{"compound": "LaCa3AsTe2Se", "space_group": "#160", "method": "r2SCAN+rVV10", "elastic shear modulus [GPa]": 32, "E-modulus [GPa]": 79}
{"compound": "LiHgZn7GaSe2S8", "space_group": "P21", "method": "r2SCAN+rVV10", "ΔE_f [eV atom⁻¹]": -0.89}
{"compound": "ReIn2Cu2Cs5Se10", "space_group": "#15", "method": "r2SCAN+rVV10", "net magnetization [μB per atom]": 0.00}
{"compound": "TlZnRhSe3", "space_group": "R3m", "method": "DFT (r2SCAN)", "net magnetization [μB per atom]": 0.00}
{"compound": "Cd6Cs4S9", "space_group": "#2", "system": "V(Cd)[0], Cd-rich growth conditions", "method": "DFT (r2SCAN)", "E_f [eV]": 2.14}
{"compound": "Fe3Co3Na2Se6", "space_group": "#143", "method": "DFT (r2SCAN)", "volume [Å³ per atom]": 19.2}
{"compound": "V3AlSr8O16", "space_group": "#12", "method": "r2SCAN+U", "density [g/cm^3]": 5.18, "formation energy ΔE_cp relative to the most competing phases [meV/atom]": 14}
{"compound": "W3Sc7O20", "space_group": "#18", "method": "r2SCAN+U", "remark": "the magnetic order is undecided", "net magnetization [μB per atom]": 0.03}
{"compound": "ScTbCaO4", "space_group": "#19", "system": "V(O)", "method": "the study of a defect (r2SCAN, against HSE06's band edges)", "E_f(V_O) at E_F = E_VBM + E_g/2 in the O-poor limit [eV]": -0.72}
{"compound": "Zn8Ge3SiO16", "space_group": "#3", "system": "H(i)", "method": "the study of a defect in DD-RSH-CAM (with r2SCAN's lattice and size correction)", "defect acceptor level above the VBM (DD-RSH-CAM) [eV]": 4.84, "DD-RSH-CAM energy separation between the deepest defect level and the nearer of the VBM and CBM [eV]": 0.61, "interstitial H donor level below the CBM (DD-RSH-CAM) [eV]": 0.61, "formation energy of interstitial H⁺ with the Fermi level at the valence band maximum (DD-RSH-CAM, H2 gas reference) [eV]": -2.47}
{"compound": "YZr2N3", "space_group": "P-3m1", "system": "(10-13) surface", "method": "DFT (r2SCAN)", "WF [eV]": 2.43}
{"compound": "(010)-oriented PtPdSb2Se2 surface", "space_group": "#29", "method": "r2SCAN+rVV10", "E_surf [J/m²]": 0.54}
{"compound": "Ag2S3", "space_group": "#15", "method": "r2SCAN+rVV10", "computed energy gap [eV]": 0.78}
{"compound": "LaMg2Ni9", "space_group": "R-3m", "system": "(0001) surface", "method": "DFT (r2SCAN)", "E_surf [J/m²]": 1.89}
{"compound": "BaTe4", "space_group": "#14", "method": "DFT (r2SCAN)", "density [g/cm^3]": 5.80, "formation energy ΔE_cp relative to the most competing phases [meV/atom]": 24, "E_coh per atom [eV atom⁻¹]": 3.06}
{"compound": "MoTiC2", "space_group": "#141", "method": "DFT (r2SCAN)", "density [g/cm^3]": 6.86, "formation energy ΔE_cp relative to the most competing phases [meV/atom]": 125, "E_coh per atom [eV atom⁻¹]": 6.89, "electronic DOS g(E_F) [per eV per atom]": 0.46}
{"compound": "SnCa2GeTe4", "space_group": "#160", "method": "r2SCAN+rVV10", "net magnetization [μB per atom]": 0.00}
{"compound": "(010)-oriented Au3Ba2Cs surface", "space_group": "#63", "method": "DFT (r2SCAN)", "E_surf [J/m²]": 0.08}
{"compound": "(221)-oriented Tc2VSb surface", "space_group": "#225", "method": "r2SCAN+rVV10", "WF [eV]": 4.18}
{"compound": "Sr3FeGaO6", "space_group": "Cmcm", "method": "r2SCAN+U", "incompressibility [GPa]": 124}
{"compound": "Ca5IrIn2", "space_group": "I4/mcm", "method": "DFT (r2SCAN)", "net magnetization [μB per atom]": 0.00}
{"compound": "Zn4HfSc", "space_group": "#216", "method": "DFT (r2SCAN)", "elastic shear modulus [GPa]": 67, "E-modulus [GPa]": 166}
{"compound": "SnPt2Sc2Te", "space_group": "#115", "method": "r2SCAN+rVV10", "ΔE_f [eV atom⁻¹]": -1.20}
{"compound": "(111)-oriented MoHf4Ge3 surface", "space_group": "#140", "method": "DFT (r2SCAN)", "E_surf [J/m²]": 2.00}